Simulation summary

the gas-phase dissociation InMe2(NH3)⁻ (in loosely held pieces) → InMe(NH3) + CH3⁻ was studied in ωB97M-V//ωB97X-D3(BJ) (remark: not checked against measurements), where its dissociation energy at 0 K equals 2.15 eV.

one Ag atom on free-standing graphene with a Stone-Wales defect was studied in r2SCAN+rVV10 (remark: not checked against measurements; the atom heals the defect), where its ΔE‡ for passage through the sheet, relative to the landing site equals 5.48 eV.

Within DD-PBE0 on HSE06 geometries, a complex of the O vacancy and the O vacancy in ferroelectric orthorhombic hafnium oxide (charge +1, spin 1/2, on the O site with 3 Hf at a mean 2.10 Å and the O site with 4 Hf at a mean 2.18 Å, about C1 symmetry, nucleus: Hf with 5 O at 2.03 to 2.22 Å, 3.85 Å from the atom with the most spin) (remark: hardly checked against measurements for such a metal; the electron may be partly the host's own; the orbital term is left out, and may be large; the isotropic part lacks core polarization) is found to have a ¹⁷⁷Hf Fermi contact hyperfine interaction of 29.0 MHz and a ¹⁷⁷Hf anisotropic hyperfine parameter b (A∥ = a + 2b) of 7.79 MHz.

gaseous B2(OH)4 (name: tetrahydroxydiboron) was studied in binary-encounter-Bethe (BEB) theory on Hartree-Fock orbitals with an ωB97M-V threshold (remark: not checked against measurements), where its peak electron-impact TICS equals 9.78 Å² and its electron energy at the peak of the ionisation cross section equals 95 eV.